Computed values

Be<sub>3</sub>ZnTe<sub>4</sub> in P-43m, No. 215, neutral tellurium-site vacancy by r2SCAN+rVV10 → vacancy-induced change in total magnetic moment 0.00 Bohr magnetons
CaLaN in P4/nmm by r²SCAN (remark: the magnetic order is undecided) → magnetic moment per atom 0.1 μB per atom
Suzuki-type MgLi<sub>6</sub>Br<sub>8</sub>, (1 0 0) surface plane by r2SCAN+rVV10 → CBM depth below vacuum (semi-local functional) 1.43 eV, ionization potential (semilocal DFT) 6.97 eV
AlGaCu<sub>2</sub>Te<sub>4</sub> in I-4, No. 82, gap: HSE06, wavelength: 589, thickness: 500 by r2SCAN+rVV10 with independent particles and HSE06's gap, at long wavelengths → static refractive index in the independent-particle approximation 3.00, independent-particle birefringence Δn in the long-wavelength limit 0.010
Pd<sub>3</sub>Hf in Pm-3m, No. 221, (1 1 0) surface plane by r²SCAN → work function Φ 4.2 eV
TaLaCa<sub>2</sub>O<sub>6</sub> in Pc, No. 7, (0 1 0) surface plane by r²SCAN → valence band maximum below the vacuum level 6.0 eV
YSbSe<sub>3</sub> in Pnma, No. 62 by a fit to the RPA's screening (on r2SCAN's bands) → range-separation parameter of the model dielectric function 1.19 Å⁻¹
PbTe<sub>3</sub> in P-42<sub>1</sub>m, No. 113 by HSE06+D3 → computed E<sub>gap</sub> 0.2 eV
Bi<sub>2</sub>Mg<sub>2</sub>Sr in P-3m1, No. 164 by r2SCAN+rVV10 → incompressibility 38 GPa
Ba2SrTeO6 in Fm-3m by HSE → computed E<sub>g</sub>^dir 5.31 eV, computed electronic band gap E<sub>g</sub> with SOC included 5.31 eV
NiLaAsH in P4/nmm, No. 129, (1 0 1) surface plane, non-spin-polarized by r²SCAN → work function Φ 4.0 eV
MgCu<sub>6</sub>O<sub>8</sub> in Fm-3m, No. 225, (1 1 1) surface plane by PET-MAD → adsorption energy of intact H<sub>2</sub> from a machine-learned potential, with geometries optimized by the same potential -0.18 eV
BaFeF5 in P212121 by r2SCAN+rVV10 → incompressibility 55 GPa
IrRu<sub>11</sub>O<sub>48</sub> in C2, No. 5 by r2SCAN+rVV10 (remark: the magnetic order is undecided) → maximum local moment m<sub>max</sub> 0.24 Bohr magnetons, magnetisation μ<sub>0M</sub> 0.01 T, energy by which FM order is favored over the best competing order 0.0 meV per magnetic atom
InRhHo in P-62m, No. 189 by GGA-PBEsol → ρ<sub>calc</sub> 10.46 g/cm3, decomposition energy ΔE<sub>d</sub> (compound minus competing phases) -10 meV per atom, D(E<sub>F</sub>) 0.62 per eV per atom
SnCd<sub>8</sub>Hg<sub>3</sub>S<sub>12</sub> in P1, No. 1, gap: HSE06, wavelength: 589, thickness: 500 by r2SCAN with independent particles and HSE06's gap → polarization anisotropy of the absorption onset 0.01 eV, absorption coefficient at 589 nm 4.01 per μm, theoretical maximum solar cell efficiency for a film 500 nm thick 21.0 %, IPA optical dielectric constant 6.34
CdMg<sub>5</sub>O<sub>6</sub> in C2/m, No. 12, (1 0 -1) surface plane by HSE06, as a correction to r2SCAN+rVV10 → ionization energy I from DFT-HSE06 5.52 eV, electron affinity χ of the lowest-energy surface calculated with HSE06 0.92 eV
SnAg<sub>5</sub>Mg<sub>2</sub> in Pbam, No. 55, beryllium interstitial by r²SCAN → binding energy for single-Be insertion -1.33 eV, ΔV on adding one Be atom 17.4 Å³, change in total magnetic moment of the cell on adding one Be atom 0.00 Bohr magnetons
C<sub>6</sub>O<sub>10</sub>N<sub>10</sub>F<sub>2</sub> in P2<sub>1</sub>/c, No. 14, (1 0 -1) surface plane by r2SCAN+rVV10 → specific surface energy 0.1 J m-2
Cu<sub>2</sub>BaO<sub>2</sub> in I4<sub>1</sub>/amd, No. 141, gap: HSE06, wavelength: 589, thickness: 500 by r2SCAN with independent particles and HSE06's gap, where absorption reaches 1 per μm → absorption onset (α = 1 μm⁻¹) 2.76 eV
TiSc<sub>3</sub>O<sub>6</sub> in R-3, No. 148 by r²SCAN → ρ<sub>calc</sub> 3.97 g/cm3, decomposition energy ΔE<sub>d</sub> (compound minus competing phases) 24 meV per atom, cohesive energy 7.04 eV atom⁻¹
HfAsTe in Immm by HSE → computed E<sub>gap</sub> 0.0 eV
ordered MgTe<sub>0.0625</sub>S<sub>0.9375</sub> in I-43m, No. 217 by r2SCAN, from the elastic constants → polycrystalline P-wave velocity V<sub>P</sub> 6.19 km s⁻¹, S-wave velocity V<sub>S</sub> of the polycrystalline aggregate 3.04 km s⁻¹, Debye temperature (T<sub>D</sub>) derived from the elastic tensor 351 K
WAl<sub>2</sub>O<sub>6</sub> in P-31m, No. 162 by r²SCAN → mean atomic volume 9 Å^3/atom